With DFT (r2SCAN), we obtain for a (1 1 0) slab of Cu₂CoSnSe₄ (#121) (terminated by CoSnSe₂ over Se) an electron work function of 5.2 eV.
With r²SCAN with HSE06 band edges, we obtain for O vacancy in Ca2ZrTiSi2O10 (P-1) (site 2i at 0.27 0.39 0.11, in the growth that favours it most) (remark: further charges may be stable) an E_form at the VBM (q = +2) of -5.79 eV, an E_form at the VBM (q = +1) of -2.00 eV and an E_form at the VBM (q = 0) of 2.05 eV.
Calculations on the (01-12) surface of Ti2FeRhSb2 (R3m) (ending in 2 Sb over FeRh) with DFT (r2SCAN) yield an electron work function of 4.8 eV.
With r²SCAN with HSE06 band edges, we obtain for Zn incorporated on the Li sublattice (Zn_{Li}) in anticotunnite Li₂O (site 4c at 0.14 0.25 0.58, in the growth that favours it most) an E_form at the VBM (q = +1) of -1.61 eV, an E_form at the VBM (q = 0) of 3.84 eV, an E_form at the VBM (q = -1) of 8.59 eV, an E_form at the VBM (q = -2) of 14.41 eV and an E_form at the VBM (q = -3) of 20.57 eV.
With r²SCAN+rVV10 with HSE06 band edges, we obtain for O incorporated on the As sublattice (O_{As}) in K₂GeAs₂ (#72) (remark: further charges may be stable) an E(-/+) - E_VBM of 0.95 eV and an E_CBM - E(-/+) of 0.63 eV.
Calculations on a (1 1 0) slab of KNbF₆ (#132) (terminated by F over 2 F) with DFT (r2SCAN) yield a shift of the outer F atoms toward the vacuum, relative to the slab midplane of -0.07 angstrom.
Calculations on a (1 1 0) slab of Ta₂Ge (#140) (terminated by 2 Ta over Ta and, on the other side, terminated by Ta over 2 Ge) with DFT (r2SCAN) yield a surface energy averaged over both terminations of 2.63 J/m2 and an average tensile surface stress (τ_11 + τ_22)/2 of 1.5 N/m.
Calculations on a (0001) slab of Ba₆Ga₅O (#167) (terminated by half a layer of O over Ga) with DFT (r2SCAN) yield a shift of the outer O atoms toward the vacuum, relative to the slab midplane of -0.66 angstrom.
Calculations on antisite B on the Be sublattice (B_{Be}) in Na₂BeB₂O₅ (#15) with r²SCAN with HSE06 band edges yield a photoluminescence linewidth at 300 K for recombination of a valence-band hole with the defect in charge state 0 of 1.18 eV.
With DFT (r2SCAN), we obtain for a (0 0 1) slab of GdRhIn₂ (#63) (terminated by In over GdRh) an electron work function of 4.0 eV.
With r²SCAN+rVV10, we obtain for the (100) surface of BaGa2As2 (P21/c) (ending in Ba over As) a mean in-plane tensile surface stress of 0.3 N/m.
Calculations on interstitial Ba in BaAl4S7 (Pmn21) (in the growth that favours it most) with r²SCAN with HSE06 band edges (remark: further charges may be stable) yield an E_form at the VBM (q = +2) of -0.58 eV, an E_form at the VBM (q = +1) of 2.64 eV and an E_form at the VBM (q = 0) of 6.22 eV.
Calculations on Mg incorporated on the Al sublattice (Mg_{Al}) in CuZn₂AlTe₄ (#121) (in the growth that favours it most) with r²SCAN+rVV10 with HSE06 band edges yield an E_form at the VBM (q = 0) of 0.94 eV and an E_form at the VBM (q = -1) of 0.99 eV.
Calculations on a neutral P vacancy in wurtzite GaP (P63mc) (P-rich) with DFT (r2SCAN) yield a defect formation enthalpy ΔH_f of 4.0 eV.
Calculations on Ti migration by the interstitial mechanism in Ti5Ga3Al (P63/mcm) (path: the easiest) with r²SCAN on a learned potential's paths yield a diffusion barrier of 0.34 eV.
With r²SCAN+rVV10, we obtain for GeAsP (#5) a distance to the convex hull of 60 meV per atom, a cohesive energy per atom of 3.53 eV/atom and a volumetric mass density of 3.89 g/cm³.